Simulation summary

formula; space group; experiment; method; result
VNbSi; P4/nmm, tetragonal; -; PBEsol+DMFT; "largest lasting moment of a d shell in the paramagnet 0.114 μB; largest instantaneous moment of a d shell 1.808 μB; mass enhancement of the quasiparticles 1.176"
Mo3TaSe6Te2; P2/m; -; r²SCAN+rVV10; energy of formation -0.47 eV per atom
TiZr₂S₅Se; Cm, monoclinic; -; r²SCAN+rVV10; hole mass (harmonic mean over directions) 0.430 m_e
Al₂S₃ (dialuminum trisulfide); P3m1, trigonal; Al2S3 (α, P61): band gap = 4.1 eV (300 K); r²SCAN+D3(BJ); calculated band gap 2.31 eV